DFT results

According to r²SCAN+rVV10//rev-vdW-DF2, CHCHCCH(a) → CHCHC(a) + CH(a), θ-CuAl₂(001), Al termination (remark: the same calculation in rev-vdW-DF2 missed its lab check) has an activation barrier from the adsorbed reactant of 1.01 eV.
At the r²SCAN+rVV10//rev-vdW-DF2 level, the reaction Ru(cymene)(tmm)* → Ru(cyclo[C(CH(CH3)2)CHCHC(CH2)CHCH])(tmm)* + H* on Ru(0001) (cymene: p-cymene, tmm: trimethylenemethane) (remark: the same calculation in rev-vdW-DF2 missed its lab check) shows an activation barrier from the adsorbed reactant of 0.34 eV and an energy of the transition state relative to the gas-phase reactant of -1.94 eV.
According to rev-vdW-DF2, Ta(NH)Br₄* decomposition to TaBr₄* and NH* over the N-terminated (101̄1) facet of epsilon-TaN (remark: this method missed its lab check; the barrier may be too low, as DFT didn't follow the whole path) has an activation barrier from the adsorbed reactant of 1.03 eV.
According to r²SCAN+rVV10//rev-vdW-DF2, MoO₂Cl₂* dissociation to MoOCl₂* + O* on NH/Mo(110) with 10.7 NH species/nm² (1.12 nm² cell) (remark: the same calculation in rev-vdW-DF2 missed its lab check on clean surfaces' barriers; the layer rearranges into a higher form than its reference, and a lower one may exist) has an activation barrier from the adsorbed reactant of 0.91 eV, an energy of the transition state relative to the gas-phase reactant of -2.25 eV and an energy of the transition state less that on the clean surface, both relative to the gas of 2.96 eV.
At the optB88-vdW//rev-vdW-DF2 level, the reaction RhCp(CO)2* → RhCp(CO)* + CO* on Rh(111) precovered with 1.9 (Cp) per nm² (1.57 nm² cell) (remark: the same calculation in rev-vdW-DF2 missed its lab check on clean surfaces' barriers) shows an activation barrier from the adsorbed reactant of 0.10 eV, an energy of the transition state relative to the gas-phase reactant of -3.13 eV and an energy of the transition state less that on the clean surface, both relative to the gas of -0.01 eV.
According to r²SCAN+rVV10//rev-vdW-DF2, splitting of chemisorbed SiHBr₂ into adsorbed SiHBr and a bromine adatom on Si-terminated MoSi₂(112) with the tetragonal structure (remark: the same calculation in rev-vdW-DF2 missed its lab check; the saddle is mainly another motion than the bond's breaking) has an activation barrier from the adsorbed reactant of 0.20 eV.
At the RPBE//rev-vdW-DF2 level, N(CH₃)₂ ligand loss from Al(N(CH₃)₂)I2* to give AlI₂* and N(CH₃)₂* on aluminum-terminated γ-TiAl(110) shows an activation barrier from the adsorbed reactant of 0.70 eV and an energy of the transition state relative to the gas-phase reactant of -0.64 eV.
According to r²SCAN+rVV10//rev-vdW-DF2, the reaction CH3CH* → CH2CH* + H* on Si-terminated ZrSi2(021) (axes c < a < b) (remark: the same calculation in rev-vdW-DF2 missed its lab check) has an activation barrier from the adsorbed reactant of 0.51 eV.
According to rev-vdW-DF2, the dissociation of BOC(CH₃)(CHC(CH₃)(O))* into acac* and B* on Co(0001) (acac: acetylacetonate) (remark: this method missed its lab check; only an estimate, as no saddle converged) has an activation barrier from the adsorbed reactant of 1.78 eV.
At the r²SCAN+rVV10//rev-vdW-DF2 level, the reaction SiH2F* → SiHF* + H* on Si/Ti-terminated C54-TiSi2(131) (axes a < b < c) (remark: the same calculation in rev-vdW-DF2 missed its lab check) shows an activation barrier from the adsorbed reactant of 0.59 eV.
At the RPBE//rev-vdW-DF2 level, the reaction Co(tmeda)(CH3)Cl* → Co(tmeda)Cl* + CH3* on Al/Co-terminated CoAl(110) (tmeda: tetramethylethylenediamine) (remark: may include the slab's own magnetism) shows an activation barrier from the adsorbed reactant of 0.01 eV.
According to optB88-vdW//rev-vdW-DF2, the reaction Ti(NH3)I* → Ti(NH2)(HI)* on N/Ti-terminated TiN(100) (remark: the same calculation in rev-vdW-DF2 missed its lab check; the barrier may be too low, as DFT didn't follow the whole path) has an activation barrier from the adsorbed reactant of 2.26 eV.